Calculated properties

At the ωB97M-V//ωB97X-D3(BJ) level, the gas-phase reaction HN(CH3)2 + Si(OH)(OSiH3)3 → H2O + Si(OSiH3)3(N(CH3)2) (second reactant: a molecular model of a lone silanol; surface modeled: silica) (remark: not checked against measurements) shows an enthalpy of the singlet transition state for step 2 of 2 relative to the separated reactants at 298 K of 73.1 kJ mol⁻¹. According to r2SCAN-D4//ωB97X-D3(BJ), the gas-phase reaction Ru(C2H5)Cp(CO)2 + HOSiH2OSiH2OH → Ru(OSiH2OSiH2OH)Cp(CO)2 + C2H6 (second reactant: a molecular model of a pair of neighbouring silanols; surface modeled: silica) (remark: not checked against measurements; a proton relay through the neighboring OH wasn't searched, and can be far lower; a lower saddle may exist) has an enthalpy of the singlet transition state for step 1 of 2 relative to the separated reactants at 298 K of 109.5 kJ mol⁻¹. At the r2SCAN-D4//ωB97X-D3(BJ) level, the metathesis reaction TiI4 + TiCl4 → TiClI3 + TiCl3I in the gas phase (remark: not checked against measurements) shows an enthalpy of the singlet transition state for step 1 of 2 relative to the separated reactants at 298 K of 23.6 kJ mol⁻¹. At the PBE0-D3(BJ)//ωB97X-D3(BJ) level, NbBr$_{5}$ + Al(C$_{2}$H$_{5}$)$_{3}$ → Nb(C$_{2}$H$_{5}$)Br$_{4}$ + Al(C$_{2}$H$_{5}$)$_{2}$Br (gas-phase ligand exchange) (remark: not checked against measurements) shows an enthalpy of the singlet transition state for step 2 of 2 relative to the separated reactants at 298 K of -67.2 kJ mol⁻¹.